First-principles data

Q: What does r2SCAN give for BLiN₄Si₂ (Pmn2₁)?
A: The formation energy per atom is -1.21 eV per atom.

Q: What does rev-vdW-DF2 give for B₃BiN₃Sb (P3)?
A: The magnetic moment per atom is 0.00 Bohr magnetons per atom.

Task: estimate the HSE06 result for AlSi4As (P3m1).
Answer: minimum vertical separation between the two lowest conduction bands near the CBM (HSE06, up to 5 eV) 0.23 eV

Task: estimate the r2SCAN result for C₂PV₃ (P6₃/mmc).
Answer: magnetic moment per atom 0.00 Bohr magnetons per atom

Q: What does Boltzmann equation in r2SCAN give for CdCuRb₄SbSn (Pmma) (temperature: 300)?
A: The Tr(κ_L)/3 (r2SCAN, T = 300 K) is 0.38 W/m-K, the worst-direction phonon thermal conductivity k_ph at 300 K (Boltzmann transport, r2SCAN) is 0.31 W/m-K, the ratio of maximum to minimum directional lattice thermal conductivity at 300 K from the Boltzmann transport equation with the r2SCAN functional is 1.36, the mean relative phonon linewidth at 300 K (BTE, r2SCAN) is 7.54 % and the ratio of coherence conductivity κ_c to total lattice thermal conductivity κ_L at 300 K (BTE with the r2SCAN functional) is 31.84 %.

Task: estimate the r2SCAN+rVV10 result for the (010) surface plane of CsHg₂MgRbTe₄ (Ima2).
Answer: VBM depth below vacuum 4.89 eV

Q: What does r2SCAN give for C₁₂LiNa (Immm)?
A: The K_0 is 141 GPa.

Q: What does r2SCAN give for the (100) surface plane of inverse perovskite InNSc₃?
A: The surface energy is 1.46 J m⁻².

Task: estimate the r2SCAN result for Zn3Al2Si7Se4 (P-4m2).
Answer: electronic dielectric permittivity ε_el (r2SCAN meta-GGA) 9.25

Q: What does r2SCAN give for Hf2BAs (P63/mmc)?
A: The formation energy per atom is -0.96 eV per atom.

Q: What does r2SCAN give for the (118) surface of TaW2B (I41/amd)?
A: The vacuum work function is 4.25 eV.

Task: estimate the r2SCAN+U result for the (121) surface plane of AlBNiO₄ (Pnma).
Answer: surface energy 1.65 J m⁻²

In experiments on IrBi2 (P21/c), the band gap is 0 eV (monoclinic, a metal, no gap).
Task: estimate the HSE06 result for IrBi2 (P21/c) (remark: without spin-orbit coupling).
Answer: calculated electronic band gap 0.00 eV

Q: What does r2SCAN give for the (201) surface of CdAs2 (Pna21)?
A: The surface energy is 0.49 J m⁻².

Q: What does G0W0 from r2SCAN give for BaO₁₂Ta₈ (R3̄) (start: r²SCAN)?
A: The Fermi-level renormalisation factor Z from single-shot GW on r²SCAN is 0.64, the G0W0/r2SCAN relative band narrowing at E_F is -2 % and the G0W0 occupied bandwidth (r2SCAN starting point) is 3.14 eV.

Q: What does r2SCAN give for HgZnTe2 (P-4m2)?
A: The ρ_calc is 6.80 g/cm^3, the formation energy with respect to competing phases is 13 meV atom⁻¹ and the E_coh is 1.99 eV per atom.